- nickel tin oxide Ni<sub>2</sub>SnO<sub>4</sub> (Fd-3m): LMBJ (remark: not the ground state) magnetic moment per atom 0.57 μB/atom
- intermetallic Zr<sub>5</sub>V (C2/m): r2SCAN meta-GGA average distance from the V site to its 8 nearest neighbors 2.845 Å
- intermetallic YNiGa<sub>2</sub>Al<sub>4</sub> (P4/mmm): HISS DOS near E<sub>F</sub> (about ±0.2 eV) 0.146 states/eV per atom
- Na2BiInTe4 (P2/m): DFT (PBEsol) (remark: without LO-TO splitting) highest-frequency Γ mode without LO–TO splitting 156 cm^-1